single-layer NbOI₂ with the NbOI₂ structure (at +1% biaxial strain, in a form with the cell's two metals shifted opposite ways, on the polar form's lattice) was studied in r2SCAN meta-GGA (remark: not checked against measurements), where its energy relative to the polar form equals 8.46 meV per 8-atom cell.
Within r2SCAN+rVV10, the NbOI₂-type NbOClI monolayer with Cl-bridged metal dimers (Cl and I alternating on the bridges) (in a form that is antipolar, with alternate rows of cells reversed, on the polar form's lattice) (remark: not checked against measurements) is found to have an energy relative to the polar form of -0.1 meV per 8-atom cell.
an NbOI2-type monolayer of TiOCl2 (in a form with no polar shift, on its own relaxed lattice) was studied in DFT-LDA (remark: not checked against measurements), where its energy relative to the polar form equals 60.42 meV per 8-atom cell.